Calculated properties

pristine p(2×2)-reconstructed Si0.5Ge0.5(100) slab with tilted dimers after Br adsorption at 8.2 per nm², 1.23 nm² supercell by r²SCAN+rVV10 (remark: a rebuilt layer, which a real surface needn't reach; one random arrangement of the alloy; this method missed its lab check on level shifts) => change in vacuum level on surface modification, aligned to the potential in the slab interior 0.26 eV